Calculated properties

Within DFT-r2SCAN, Ti₅O₉ in #8 (remark: the magnetic order is undecided) is found to have a magnetization M of 0.14 μB per atom.
Within DFT-r2SCAN, MnIrSe in #216 is found to have a magnetization M of 0.00 μB per atom.
Within DFT-r2SCAN, Ti16NbRu15 in Fm-3m is found to have a magnetization M of 0.00 μB per atom.
Within DFT-r2SCAN, Pd₂CuAl in #225 is found to have a magnetization M of 0.00 μB per atom.
BeCdGe2P4 in I-4 was studied in DFT-HSE06, where its magnetization M equals 0.00 μB per atom.
HfTi₃Si₄O₁₆ in #115 was studied in DFT-r2SCAN, where its magnetization M equals 0.00 μB per atom.
Within r2SCAN+rVV10, Ba₃Pb₂O₃ in #129 is found to have a magnetization M of 0.00 μB per atom.
Within r2SCAN+U, NaLiCa₂Mn₂V₄(PO₄)₆ in #1 is found to have a magnetization M of 0.00 μB per atom.